Calculated properties

w-aluminum nitride, complex of yttrium substituting for aluminum and yttrium substituting for aluminum, charge -1, spin 1/2, about Cs symmetry, nucleus: Al with 4 N at 1.85 to 1.90 Å, 3.18 Å from the atom with the most spin, mean of 2 alike
functional: hybrid DFT (HSE06)
quadrupole coupling eQVzz/h of ²⁷Al: -2.71 MHz
field-gradient asymmetry η: 0.39
net spin on the atom (in its Voronoi cell): 0.005 electrons
net s spin on the atom (in its PAW sphere): 0.002 electrons
net p spin on the atom (in its PAW sphere): 0.001 electrons

α-aluminum oxide, complex of germanium substituting for aluminum and zirconium substituting for aluminum, charge +1, spin 1/2, about C3 symmetry, nucleus: Al with 6 O at 1.82 to 2.06 Å, 2.92 Å from the atom with the most spin, mean of 3 alike
functional: PBEsol on HSE06 geometries
remark: this charge is never the stable one
quadrupole coupling eQVzz/h of ²⁷Al: -3.68 MHz
net spin on the atom (in its Voronoi cell): 0.000 electrons

α-quartz silicon dioxide (P3221, trigonal), complex of aluminum substituting for silicon and lithium at an interstitial site, charge +1, spin 1/2, about C1 symmetry, nucleus: Al with 4 O at 1.67 to 1.82 Å and 1 Li at 2.58 Å, part of the defect, 1.82 Å from the atom with the most spin
functional: hybrid DFT (HSE06)
remark: HSE06, which gave the structure, may spread the hole too far
quadrupole coupling eQVzz/h of ²⁷Al: -12.4 MHz
field-gradient asymmetry η: 0.74
net spin on the atom (in its Voronoi cell): -0.007 electrons
net s spin on the atom (in its PAW sphere): -0.003 electrons
net p spin on the atom (in its PAW sphere): -0.006 electrons
net d spin on the atom (in its PAW sphere): -0.001 electrons